Computed values

atomic O adsorbed on α-cristobalite SiO2(101) with 4.9 Si-H per nm², coverage 0.61 per nm², reacted: OH (with H from the surface, on Si)
functional: HSE06-D3//r²SCAN+rVV10
remark: not checked against measurements; other products may be lower
energy of reactive adsorption from the gas phase, negative for exothermic adsorption: -6.30 eV

ZnMe2 adsorbed on Si(100)-(2×1), with one Cl on each dimer atom, coverage 0.85 per nm², reacted: split into ZnCH3Cl (with Cl from the surface, unbound) and CH3 (on Si), 1 Zn-C bond opened
functional: ωB97M-V//r²SCAN+rVV10
remark: not checked against measurements; other products may be lower
energy of reactive adsorption from the gas phase, negative for exothermic adsorption: -1.17 eV